Q: What does HSE06 hybrid DFT give for a zirconium substitutional on hafnium paired with a tantalum substitutional on hafnium in o-hafnium oxide (Pca2_1) (remark: some electrons of Ta_Hf–Zr_Hf(-4) may be the host's own; some electrons of Ta_Hf(-4) may be the host's own)?
A: The binding energy (positive if they attract) (Ta_Hf(-4) + Zr_Hf(0) → Ta_Hf–Zr_Hf(-4)) is 0.20 eV.

Q: What does HSE06 hybrid DFT give for a hydrogen interstitial paired with a chlorine substitutional on oxygen in alpha-alumina (R-3c) (remark: the host may rearrange around Cl_O(-1))?
A: The binding energy (positive if they attract) (Fermi level at the conduction band's bottom) is 0.21 eV.